Simulation summary

Formula, Case, Functional, ZPVE [eV]
gaseous FeOF2⁻, "sextet, anion of: difluorooxoiron", ωB97X-D3(BJ), 0.151